Q: What does r2SCAN meta-GGA give for the Bi(S) defect (site 2 of 2) in tungsten sulfide selenide (WSeS) (space group P6̄m2) (1 in 12)?
A: The highest spin moment of any atom is 0.245 μB.

Task: estimate the r2SCAN+rVV10 result for the C(N) defect (site 3 of 4) in alpha-trigermanium tetranitride (1 in 16).
Answer: highest spin moment of any atom 0.421 μB

Task: estimate the DFT (PBEsol) result for a neutral Hf vacancy (site 1 of 2) in Hf3ZrO8 (space group Pmm2) (24-atom cell).
Answer: highest spin moment of any atom 0.588 μB

Task: estimate the TPSS result for elpasolite VKRb₂F₆.
Answer: highest spin moment of any atom 1.852 μB

Task: estimate the r2SCAN+rVV10 result for ferrous chromite (FeCr₂O₄) (space group Fd3̄m).
Answer: highest spin moment of any atom 3.220 μB

Q: What does HSEsol give for the (1 0 0) facet of magnesium iron fluoride MgFeF₄ (space group Cmmm) (13.3 Å film)?
A: The highest spin moment of any atom is 3.446 μB.

Q: What does DFT (PBE) give for the Nb(Zr) defect in monoclinic zirconium(IV) oxide (space group P2₁/c) (25% Nb) (remark: doubtful)?
A: The highest spin moment of any atom is 0.394 μB.

Task: estimate the DFT (PBE) result for the titanium chromium vanadium oxide TiCrV₂O₈ (space group C2/m).
Answer: highest spin moment of any atom 2.357 μB